Computed values

| crystal | case | functional | remark | shortest bond length Ta-N [Å] | longest bond length Ta-N [Å] | bond length Ta-Cl (to the adsorbate) [Å] | bond length Ta-Mo (to the adsorbate) [Å] |
|---|---|---|---|---|---|---|---|
| structurally distorted (100)-oriented cubic TaN with a bare surface | surface Ta atom (bonded to 5 N, and to Cl and Mo of the adsorbate; 0.5 Å below the adsorbate-free surface's top heavy atom; one of 2 alike) beside reacted MoOCl4 (split into Cl4Mo (on N and Ta) and O (on Ta)), surface coverage 0.65 nm⁻² | r2SCAN+rVV10 | the thin slab distorts; the surface is metastable, as it has a lower form; other products may be lower | 2.22 | 2.32 | 2.40 | 2.73 |